Ti$_{2}$TaAlC$_{2}$ (P6$_{3}$mc); PET-OMat-S (machine-learned potential) (remark: without LO-TO splitting); top zone-centre optical mode 649 1/cm
Hf$_{3}$BC$_{3}$ (P4/mmm); DFT-HSE06; formation energy per atom -0.85 eV atom⁻¹
Cu$_{2}$TiBr$_{6}$ (R$\bar{3}$); DFT-HSE06 (remark: doubtful); direction-averaged hole mass m$_{h}$ (harmonic mean) 0.862 m₀
CaGeN (P4/nmm), +3% axial strain in the [001] direction; MACE-MPA-0 (machine-learned potential); atomic volume 16.4 Å³ per atom